DFT (r2SCAN) predicts that tetragonal Sr16Y7ScTa8O48 (I4/m) has a density of 6.35 g/cm³, an energy above competing phases of 17 meV/atom and a cohesive energy of 6.71 eV/atom.
DFT (r2SCAN) gives triclinic Ca12Ti11Sn(BO3)24 (P-1) a density of 3.35 g/cm³, an energy above competing phases of 4 meV/atom and a cohesive energy of 6.59 eV/atom.
r²SCAN+rVV10 gives YAg3P2S8 (C2/c) a density of 4.00 g/cm³, an energy above competing phases of -2 meV/atom and a cohesive energy of 3.92 eV/atom.
DFT (r2SCAN) gives monoclinic Ba24FeSn7O40 (C2) a density of 5.87 g/cm³, an energy above competing phases of 80 meV/atom and a cohesive energy of 5.19 eV/atom.
DFT (r2SCAN) predicts that tetragonal aluminium antimonate (AlSbO4) (I4_1md) has a density of 5.76 g/cm³, an energy above competing phases of -110 meV/atom and a cohesive energy of 5.23 eV/atom.
r²SCAN+rVV10 gives Bi2Sn2Te5 (P-3m1) a density of 7.04 g/cm³, an energy above competing phases of 27 meV/atom, a cohesive energy of 2.98 eV/atom and a states at Fermi level of 0.04 per eV per atom.
DFT (r2SCAN) gives hexagonal YPd3Au2 (P6/mmm) a density of 11.88 g/cm³, an energy above competing phases of 101 meV/atom, a cohesive energy of 4.42 eV/atom and a states at Fermi level of 0.47 per eV per atom.
r²SCAN+rVV10 gives monoclinic YCoZn11 (C2/m) a density of 7.60 g/cm³, an energy above competing phases of 32 meV/atom, a cohesive energy of 2.34 eV/atom and a states at Fermi level of 0.36 per eV per atom.
DFT (r2SCAN) gives monoclinic KSbP2S6 (P2_1) a density of 2.69 g/cm³, an energy above competing phases of -25 meV/atom and a cohesive energy of 3.36 eV/atom.
DFT (r2SCAN) gives tetragonal Cd2OTe (I-42d) a density of 6.43 g/cm³, an energy above competing phases of 125 meV/atom and a cohesive energy of 2.60 eV/atom.
DFT (r2SCAN) predicts that tetragonal MnCoGa2 (P4/mmm) has a density of 8.22 g/cm³, an energy above competing phases of 49 meV/atom, a cohesive energy of 3.59 eV/atom and a states at Fermi level of 0.40 per eV per atom.
r²SCAN+rVV10 gives hexagonal Y2Ni12Ge7 (P-6) (without spin polarization) a density of 8.24 g/cm³, a cohesive energy of 5.07 eV/atom and a states at Fermi level of 0.437 per eV per atom.
DFT (r2SCAN) gives trigonal Ti4In2CN (P-3m1) a density of 6.32 g/cm³, an energy above competing phases of -3 meV/atom, a cohesive energy of 5.49 eV/atom and a states at Fermi level of 0.42 per eV per atom.
DFT (r2SCAN) predicts that Mn9Co4Ga11 (C2/m) has a density of 7.50 g/cm³, an energy above competing phases of 98 meV/atom, a cohesive energy of 3.44 eV/atom and a states at Fermi level of 0.49 per eV per atom.
DFT (r2SCAN) gives hexagonal Nb3AsSe3 (P6_3/m) a density of 6.44 g/cm³, an energy above competing phases of 3 meV/atom, a cohesive energy of 5.21 eV/atom and a states at Fermi level of 0.53 per eV per atom.
r²SCAN+rVV10 gives yttrium hafnate pyrochlore a density of 7.57 g/cm³, an energy above competing phases of 35 meV/atom and a cohesive energy of 7.71 eV/atom.
r²SCAN+rVV10 gives In2AlP3 (Imm2) a density of 4.10 g/cm³, an energy above competing phases of 6 meV/atom and a cohesive energy of 3.76 eV/atom.
vdW-DF-cx gives monoclinic Hf8Te7Se33 (C2/m) (without spin polarization) a density of 6.60 g/cm³.
DFT (r2SCAN) predicts that cubic Ti6TlSn (Pm-3) has a density of 6.88 g/cm³, an energy above competing phases of 9 meV/atom, a cohesive energy of 4.38 eV/atom and a states at Fermi level of 0.74 per eV per atom.
DFT (r2SCAN) predicts that alpha-magnesium pyrovanadate has a density of 3.39 g/cm³, an energy above competing phases of -10 meV/atom and a cohesive energy of 5.75 eV/atom. As measured, Mg2V2O7 (phase not stated) has a density of 3.1 g/cm³ (298 K).
r²SCAN+U predicts that monoclinic ZnNi7Ge12O32 (Cm) has a density of 5.80 g/cm³ and an energy above competing phases of 77 meV/atom.
r²SCAN+rVV10 predicts that tetragonal Ti6ON2 (P4_2/mnm) has a density of 5.02 g/cm³, an energy above competing phases of 11 meV/atom, a cohesive energy of 6.33 eV/atom and a states at Fermi level of 0.41 per eV per atom.
r²SCAN+rVV10 gives rhombohedral Hf2CN (R-3m) a density of 13.28 g/cm³, an energy above competing phases of 9 meV/atom, a cohesive energy of 8.09 eV/atom and a states at Fermi level of 0.22 per eV per atom.
DFT (r2SCAN) predicts that TiCo4Ge3 (P4/mmm) has a density of 8.56 g/cm³, an energy above competing phases of 118 meV/atom, a cohesive energy of 4.59 eV/atom and a states at Fermi level of 0.23 per eV per atom.